Simulation summary

Calculations on an O atom (bonded to C; one of 2 alike) of intact adsorbed dicobalt hexacarbonyl tert-butylacetylene on TaN(100) (cubic, clean, distorted) (0.65 nm⁻² coverage) with PBEsol ΔSCF on r2SCAN+rVV10 geometries (remark: its lab check passed, but had no case like this; the thin slab distorts; the surface is metastable, as it has a lower form; a lower magnetic state wasn't used; partly dissociated, with a bond stretched by over 18%; the slab is probably too thin, so it may be 0.4 eV off; a charge-transfer final state, so the main line may lie higher) yield a core-level O 1s binding energy (from the Fermi level, calibrated to one measured line) of 532.66 eV.

Calculations on the aqueous oxidation of the Si-Ge bond of Si(OH)2-Ge on an edge of a ten-atom cage cut from silicon and capped with H, as on a (100) face, with Si elsewhere (a cluster model of SiGe) by HO2⁻ (1 M etchant, +3 explicit H2O, multi-step oxidation) with LC-ωPBE-D3(BJ)/SMD//B3LYP-D4 (remark: this method missed its lab check) yield a Gibbs energy of the reactant complex relative to the separated reactants (25 °C) of -19.3 kJ/mol, a Gibbs energy of the first transition state relative to the separated reactants (Si-O forms, 25 °C) of 27.7 kJ/mol, a Gibbs energy of the intermediate relative to the separated reactants (adduct, 25 °C) of 3.2 kJ/mol, a Gibbs energy of the second transition state relative to the separated reactants (Ge-O forms, Si-Ge breaks, O-O breaks and H transfer, 25 °C) of 36.2 kJ/mol and a Gibbs energy of the product complex relative to the separated reactants (25 °C) of -448.0 kJ/mol.

With r²SCAN, we obtain for GaSb (F-43m) with Mg on 6.25% of the Ga sites (1.1×10²¹ cm⁻³) (periodic array of neutral dopants, at the undoped r2SCAN+rVV10 lattice, no spin-orbit coupling) (remark: the same calculation in HSE06 missed its lab check) a calculated change in the band gap (undoped host with as many holes in jellium) of 0.001 eV, a rise of the absorption edge (undoped host with as many holes in jellium) of 0.710 eV, an optical effective mass (undoped host with as many holes in jellium) of 0.350 m_e and a unscreened plasma energy (undoped host with as many holes in jellium) of 2.08 eV.

Calculations on the band of the Mo-O stretch of O bonded to Mo (one mode per cell) at the reacting site before the step O-MoOCl3* + H → O-MoOCl2* + HCl (earlier: MoOCl4 binds at O-H and loses Cl as HCl) on α-cristobalite SiO2(101) with 4.9 single silanols per nm² (1.6 nm² cell) with PBEsol (remark: such values missed their lab check in r2SCAN+rVV10) yield a harmonic wavenumber of 1038 cm-1.

Calculations on the manganese–indium complex (MnGa–InGa) in gallium nitride (GaN) (charge +1, spin 3/2, about C1 symmetry, nucleus: Ga with 4 N at 1.93 to 2.00 Å, 3.15 Å from the atom with the most spin) with r2SCAN on HSE06 geometries (remark: the isotropic part lacks core polarization; in a test radical the isotropic part was over 25% off the all-electron value) yield an isotropic ⁶⁹Ga hyperfine coupling a of 23.1 MHz and an axial ⁶⁹Ga hyperfine coupling b (A∥ = a + 2b) of 1.16 MHz.

Calculations on an individual Sn atom on the (0001) surface of Ru with r2SCAN+rVV10 (remark: this method missed its lab check on barriers; the program warned about an electronic state) yield a hopping diffusion barrier in the easiest direction of 0.113 eV.

With one-shot HSE06 on r2SCAN+rVV10 orbitals and geometries, we obtain for an isolated Al$_2$O$_3$(010) slab of 10 cation layers built from the θ phase (C2/m) (Miller indices referred to a 11.8 × 2.9 × 5.6 Å cell, 6 H$_2$O adsorbed per 64 Å² surface cell on each side) (remark: not checked against measurements; sensitive to the arrangement of H) a change in ionisation energy from the bare film (from the bulk band edge, mean of both faces) of -2.71 eV.

With r2SCAN molecular dynamics, we obtain for one impact of a neutral 25 eV Br atom on rearranged form of amorphous Si3N4 with F and NH (incident along the normal, on a line that passes 1.77 Å from H 0.7 Å above the top and 1.30 Å from N at the top, slab at 0 K, depths below the host's highest atom, negative above it) (remark: one trajectory, not a mean; a learned potential made the glass) a depth of the projectile (at 47.3 fs) of -0.06 Å, a depth of the projectile (at 67.6 fs) of 0.43 Å, a depth of the projectile (at 148 fs) of 0.76 Å, a depth of the projectile (at 269.7 fs) of -0.73 Å, a depth of the projectile (at 390.7 fs) of -2.04 Å and a depth of the projectile (at 470.8 fs) of -2.75 Å.